Computed values

| Compound | Symmetry | Case | Functional | Remark | Result |
|---|---|---|---|---|---|
| Rh_W in a-W4N | - | mean over sites | RPBE on r2SCAN geometries | not checked against measurements; a learned potential made the glass; some hops differ from the host atom's; sites were chosen for an easy hop of the host's atom | attractive interaction energy with a neighbouring W vacancy (negative if repulsive) 0.10 eV; vacancy-hop activation energy relative to W self-diffusion (migration barrier difference minus binding energy) -0.23 eV |
| triclinic ordered Hf0.5Zr0.5O2 | No. 2 | Li interstitial, an ordered alloy | r2SCAN with HSE06 band edges + a polaron self-interaction correction | a lower state may be missing; such peaks were too low in GaN | photoluminescence peak energy for radiative recombination of a valence-band hole with the defect in charge state 0 4.22 eV |